DFT results

[LDA] TiSi₂O₆ (C222): density = 2.387 g/cm3, average nearest-neighbor distance = 1.634 Å, unit-cell edge length a = 5.123 Å, lattice constant b = 9.369 Å, lattice parameter c = 5.798 Å, average nearest-neighbor distance at the 4-coordinate Ti site = 1.790 Å